Calculations on TiCu3Al2 [P6_3/mmc, No. 194] with PET-OMAD-S (machine-learned potential) yield a B0 of 125 GPa. With PET-OMat-S (machine-learned potential), we obtain for InGa3AsPSb2 [I2_12_12_1, No. 24] a B0 of 50 GPa. With SevenNet-l3i5 (machine-learned potential), we obtain for NiZnAl4 [I4_1/amd, No. 141] a B0 of 90 GPa. With DFT-r2SCAN, we obtain for SrCaAuAg [F-43m, No. 216] a B0 of 42 GPa. Calculations on CdZn4S3Te2 [Imm2, No. 44] with DFT-PBEsol yield a B0 of 62 GPa. Calculations on MgCdZn3Te5 [R3m, No. 160] with PET-OMat-S+D3(BJ) (machine-learned potential) yield a B0 of 43 GPa. With PET-OMat-S+D3(BJ) (machine-learned potential), we obtain for Cd2SSe [I-42d] a B0 of 54 GPa. With DFT-PBEsol, we obtain for NaLiMnI3Br [P1, No. 1] a B0 of 6 GPa. Calculations on NaCl-type CdTe with DFT-PBEsol yield a B0 of 57 GPa. In the lab, CdTe (Fm-3m) shows a bulk modulus of 68.7 GPa (6-coordinate, high-pressure phase). With DFT-HSE06, we obtain for Y2TaNbN4O2 [Pm] a B0 of 182 GPa. With PET-OMat-S (machine-learned potential), we obtain for Ca4Pd2CuAgP4 [Imm2, No. 44] a B0 of 72 GPa. With DFT-HSE06, we obtain for Nb2O5 [C2/m] a B0 of 67 GPa.